First-principles data

non-crystalline In2O3, metal with a share of the trapped electrons at an O vacancy (charge 0) / LAK ΔSCF on r2SCAN geometries (remark: not checked against measurements; a learned potential made the glass; most sites may ionize in a larger cell; some sites aren't minima in HSE06; some sites include a lasting rearrangement of the glass) / core-level In 3d binding-energy shift (relative to its element's mean in the defect-free film, mean over the 11 sites where it's bonded to 5 O) -0.30 eV
monoclinic HfO2 [P21/c], S on O's site next to Ti on Hf's site, charge +1, spin 1/2, on the O site with 3 Hf at a mean 2.08 Å, about C1 symmetry, nucleus: Ti with 6 O at 1.87 to 2.45 Å and 1 S at 2.32 Å, part of the defect, 2.32 Å from the atom with the most spin / PBEsol on HSE06 geometries (remark: transition-metal guests' couplings missed their lab check; this charge is never the stable one) / isotropic ⁴⁷Ti hyperfine coupling a 0.68 MHz / axial ⁴⁷Ti hyperfine coupling b (A∥ = a + 2b) -0.62 MHz
clean Si0.5Ge0.5(100)-p(2×2) with buckled dimers, surface Si atom (bonded to 2 Si and Ge, and to N of the adsorbate; 0.6 Å below the adsorbate-free surface's top heavy atom) beside intact adsorbed Hf(NMe2)4, coverage = 0.82/nm2 / PBEsol ΔSCF on r2SCAN+rVV10 geometries (remark: its lab check passed, but had no case like this; one random arrangement of the alloy; a bond of the surface opens) / core-level Si 2p3/2 binding energy (from the vacuum level of the adsorbate-free surface, calibrated to one measured line) 104.69 eV / core-level Si 2p3/2 binding-energy shift (relative to the substrate's own line) 0.39 eV
a-InGaZnO (In:Ga:Zn = 1:4:1), Ga atom (bonded to 6 O at 1.92 to 2.26 Å), defect-free, melt-quenched sample 8 / LAK on r2SCAN geometries (remark: such values missed their lab check; a learned potential made the glass) / quadrupole coupling C_Q of ⁷¹Ga 20.9 MHz
trinickel silicide [Pm-3m, #221], vacancy-mediated migration of rhodium, on the Ni sublattice, in a pair with one Ni vacancy / RPBE on r2SCAN geometries (remark: not checked against measurements) / solute-vacancy binding energy (positive if they attract) 0.07 eV
the reaction SiI3CH2CHCH2* → SiI2CH2CHCH2* + I* on Co/Si-terminated CoSi2(110) / RPBE//rev-vdW-DF2 / activation barrier from the adsorbed reactant 0.65 eV / energy of the transition state relative to the gas-phase reactant 0.66 eV
HCO* → CO* + H* on the Al-terminated D0₂₃ ZrAl3(110) surface / rev-vdW-DF2 (remark: the barrier may be too low, as DFT didn't follow the whole path) / C-H distance in the transition state (breaking bond) 1.81 Å / magnitude of the transition state's imaginary frequency (rigid slab) 687 cm-1 / net Bader charge on the adsorbate in the transition state -2.19 e / zero-point correction to the forward barrier -0.19 eV
α-quartz silica, K_i-Al_Si complex, charge 0, atom: K with 8 O at 2.38 to 3.01 Å, 1 Al at 2.94 Å and 1 Si at 2.97 Å, part of the defect / r²SCAN / Bader charge of K (ground state) 0.83 e